Simulation summary

Within G₀W₀@HSE06, monoclinic Pr<sub>2</sub>PbGe<sub>2</sub>S<sub>8</sub> (space group Cc) (remark: 4f levels left out) is found to have a min. E<sub>g</sub>^dir (G0W0, HSE06 start) of 3.75 eV and a difference between the lowest direct and fundamental band gaps (E<sub>dir</sub> − E<sub>g</sub>) from G₀W₀ on top of HSE06 of 0.12 eV.
Within G₀W₀@HSE06, AlV3O9 (space group C2/c) is found to have a min. E<sub>g</sub>^dir (G0W0, HSE06 start) of 4.92 eV and a difference between the lowest direct and fundamental band gaps (E<sub>dir</sub> − E<sub>g</sub>) from G₀W₀ on top of HSE06 of 0.00 eV.
Within G₀W₀@HSE06, monoclinic zinc tungsten oxide is found to have a min. E<sub>g</sub>^dir (G0W0, HSE06 start) of 4.95 eV and a difference between the lowest direct and fundamental band gaps (E<sub>dir</sub> − E<sub>g</sub>) from G₀W₀ on top of HSE06 of 0.09 eV.
Within G₀W₀@HSE06, monoclinic Al<sub>2</sub>Zn<sub>2</sub>S<sub>5</sub> (space group P2<sub>1</sub>) is found to have a min. E<sub>g</sub>^dir (G0W0, HSE06 start) of 5.06 eV and a difference between the lowest direct and fundamental band gaps (E<sub>dir</sub> − E<sub>g</sub>) from G₀W₀ on top of HSE06 of 0.00 eV.
Within G₀W₀@HSE06, orthorhombic Al<sub>5</sub>Sb<sub>3</sub>Te<sub>3</sub> (space group Pmm2) is found to have a min. E<sub>g</sub>^dir (G0W0, HSE06 start) of 2.10 eV and a difference between the lowest direct and fundamental band gaps (E<sub>dir</sub> − E<sub>g</sub>) from G₀W₀ on top of HSE06 of 0.07 eV.
rhombohedral AlAgCs<sub>2</sub>F<sub>6</sub> (space group R-3m) was studied in G₀W₀@HSE06, where its min. E<sub>g</sub>^dir (G0W0, HSE06 start) equals 7.85 eV and its difference between the lowest direct and fundamental band gaps (E<sub>dir</sub> − E<sub>g</sub>) from G₀W₀ on top of HSE06 equals 0.03 eV.
Within G₀W₀@HSE06, monoclinic InBiSe<sub>3</sub> (space group P2<sub>1</sub>/m) is found to have a min. E<sub>g</sub>^dir (G0W0, HSE06 start) of 1.78 eV and a difference between the lowest direct and fundamental band gaps (E<sub>dir</sub> − E<sub>g</sub>) from G₀W₀ on top of HSE06 of 0.28 eV.
Within G₀W₀@HSE06, orthorhombic Cd<sub>3</sub>Se<sub>2</sub>S (space group Cmc2<sub>1</sub>) (start: HSE06) is found to have a min. E<sub>g</sub>^dir (G0W0, HSE06 start) of 2.28 eV and a difference between the lowest direct and fundamental band gaps (E<sub>dir</sub> − E<sub>g</sub>) from G₀W₀ on top of HSE06 of 0.00 eV.
tetragonal Ho<sub>2</sub>O<sub>2</sub>Se (space group I4/mmm) was studied in G₀W₀@HSE06 (remark: 4f levels left out), where its min. E<sub>g</sub>^dir (G0W0, HSE06 start) equals 4.27 eV and its difference between the lowest direct and fundamental band gaps (E<sub>dir</sub> − E<sub>g</sub>) from G₀W₀ on top of HSE06 equals 0.49 eV.
rhombohedral PtBaI<sub>6</sub> (space group R-3) was studied in G₀W₀@HSE06, where its min. E<sub>g</sub>^dir (G0W0, HSE06 start) equals 2.65 eV and its difference between the lowest direct and fundamental band gaps (E<sub>dir</sub> − E<sub>g</sub>) from G₀W₀ on top of HSE06 equals 0.11 eV.
Within G₀W₀@HSE06, Hg3Te2Br2 (space group I213) is found to have a min. E<sub>g</sub>^dir (G0W0, HSE06 start) of 3.30 eV and a difference between the lowest direct and fundamental band gaps (E<sub>dir</sub> − E<sub>g</sub>) from G₀W₀ on top of HSE06 of 0.10 eV. In experiments on Hg3Te2Br2 (I213), the band gap is 2.7 eV (cubic).
tetragonal Zn<sub>4</sub>O<sub>3</sub>S (space group I-42m) was studied in G₀W₀@HSE06, where its min. E<sub>g</sub>^dir (G0W0, HSE06 start) equals 3.09 eV and its difference between the lowest direct and fundamental band gaps (E<sub>dir</sub> − E<sub>g</sub>) from G₀W₀ on top of HSE06 equals 0.00 eV.